First-principles data

HSE predicts that the chlorine-vacancy pair (Cl_i–V_Si) in diamond cubic Si [Fd-3m, No. 227] (in its lowest form at each charge) (remark: the spin is unsure; it may have changed its form) has an E_f(ε) − E_f(0) for charge state q = 0, biaxial strain ε = -2% in the (001) plane, most favorable orientation of 8 meV.